Computed values

We ran MACE-MPA-0+D3(BJ) (machine-learned potential) on neutral cadmium on the zinc site (Cd_Zn) (site 1 of 4) in ordered Cd0.2Zn0.8S (space group Cm, monoclinic) (30-atom cell, chemical potentials of the pure elements) and found that its formation enthalpy is 0.44 eV. We ran PBEsol on a neutral O vacancy (site 4 of 5) in BaTiO3 (space group C2221) (30-atom cell, from the pure elements) and found that its formation enthalpy is 5.48 eV. When neutral selenium on the lead site (Se_Pb) (next to 1 S and 5 Se) in ordered PbS0.5Se0.5 (space group P4/nmm, tetragonal) (32-atom cell, chemical potentials of the pure elements) is calculated with r²SCAN (remark: doubtful: it includes the strain energy of another functional's geometry), the formation enthalpy is 2.54 eV. We ran LAK on neutral aluminum on the zirconium site (Al_Zr) in AlZr2C MAX phase (32-atom cell, chemical potentials of the pure elements) (remark: doubtful: it includes the strain energy of another functional's geometry) and found that its formation enthalpy is 2.03 eV. We ran LDA on a neutral Pb vacancy (site 2 of 4) in SnPb4S3Te2 (space group Cm) (30-atom cell, from the pure elements) and found that its formation enthalpy is 1.69 eV. When a neutral native nitrogen interstitial (N_i) in ordered In0.75Al0.25N (space group P3m1, trigonal) (32-atom cell, chemical potentials of the pure elements) is calculated with LDA (remark: doubtful: it includes the strain energy of another functional's geometry), the formation enthalpy is 1.42 eV. We ran SevenNet-l3i5+D3(BJ) (machine-learned potential) on neutral phosphorus on the antimony site (P_Sb) in Al3PAsSb (space group Cm, monoclinic) (36-atom cell, chemical potentials of the pure elements) and found that its formation enthalpy is -1.00 eV. When a neutral native silver interstitial (Ag_i) in Ag3Sb (space group Pmmn, orthorhombic) (Ag-rich case, periodic cell with 32 atoms) is calculated with PET-OMat-S (machine-learned potential), the formation enthalpy is 1.84 eV. When neutral lithium at an interstitial site (Li_i) in ordered NaBr0.5Cl0.5 (space group P4/mmm, tetragonal) (32-atom cell, chemical potentials of the pure elements) is calculated with PW91, the formation enthalpy is 1.57 eV. When the neutral oxygen vacancy (V_O) (site 3 of 5) in TiSc2SiO7 (space group Cm, monoclinic) (33-atom cell, chemical potentials of the pure elements) is calculated with LDA (remark: doubtful: it includes the strain energy of another functional's geometry), the formation enthalpy is 6.26 eV. We ran r²SCAN+D3(BJ) on neutral hydrogen at an interstitial site (H_i) in NbSSe (space group Pm, monoclinic) (36-atom cell, chemical potentials of the pure elements) and found that its formation enthalpy is -0.60 eV. We ran PBEsol on neutral platinum on the silicon site (Pt_Si) in PtHfSi (space group Pnma, orthorhombic) (24-atom cell, chemical potentials of the pure elements) and found that its formation enthalpy is 1.48 eV. We ran LDA on a neutral O vacancy (next to 3 Mo) in WMoO4 (space group P-6m2) (24-atom cell, from the pure elements) (remark: doubtful: it includes the strain energy of another functional's geometry) and found that its formation enthalpy is 5.19 eV. When the neutral germanium vacancy (V_Ge) (site 2 of 2) in ScGe2SbTe5 (space group P3m1, trigonal) (36-atom cell, chemical potentials of the pure elements) is calculated with rev-vdW-DF2, the formation enthalpy is 0.57 eV. When the neutral aluminum vacancy (V_Al) in rhombohedral aluminium fluoride (Al-rich case, periodic cell with 32 atoms) is calculated with PBE, the formation enthalpy is 17.66 eV. We ran PBE on a neutral Al-on-In antisite (site 3 of 3) in ScIn3Al2N6 (space group Cm) (36-atom cell, from the pure elements) (remark: doubtful: it includes the strain energy of another functional's geometry) and found that its formation enthalpy is -2.90 eV. When the neutral oxygen vacancy (V_O) (site 2 of 4) in ordered Hf0.5Zr0.5O2 (space group Pc, monoclinic) (24-atom cell, chemical potentials of the pure elements) is calculated with MACE-MPA-0 (machine-learned potential), the formation enthalpy is 6.18 eV. We ran LDA on the neutral nitrogen vacancy (V_N) (site 3 of 4) in Ge2SiN4 (space group R3m, rhombohedral) (28-atom cell, chemical potentials of the pure elements) (remark: doubtful: it includes the strain energy of another functional's geometry) and found that its formation enthalpy is 3.13 eV. When neutral arsenic on the phosphorus site (As_P) in Al5GaP2As4 (space group Cm, monoclinic) (36-atom cell, chemical potentials of the pure elements) is calculated with MACE-MPA-0 (machine-learned potential), the formation enthalpy is 0.27 eV. We ran PBEsol on the neutral scandium vacancy (V_Sc) (site 1 of 3) in Sc3YO6 (space group R3, rhombohedral) (40-atom cell, chemical potentials of the pure elements) (remark: doubtful: it includes the strain energy of another functional's geometry) and found that its formation enthalpy is 13.41 eV. When the neutral nitrogen vacancy (V_N) (next to 4 Sc and 2 Y) in Sc4YN5 (space group C2/m, monoclinic) (30-atom cell, chemical potentials of the pure elements) is calculated with PET-OMat-S+D3(BJ) (machine-learned potential), the formation enthalpy is 3.70 eV. We ran PET-OMat-S (machine-learned potential) on a neutral Cd vacancy (site 1 of 4) in Cd4Hg2S5Te (space group P1) (24-atom cell, from the pure elements) and found that its formation enthalpy is 3.36 eV. We ran SevenNet-l3i5 (machine-learned potential) on a neutral Al vacancy (next to 2 Al, 4 Ga and 6 Ti) in TiGaAl (space group I41md) (24-atom cell, from the pure elements) and found that its formation enthalpy is 1.79 eV. When a neutral Li interstitial in Ge2Si5C (space group I-4) (32-atom cell, from the pure elements) is calculated with WC (remark: doubtful: it includes the strain energy of another functional's geometry), the formation enthalpy is 0.44 eV.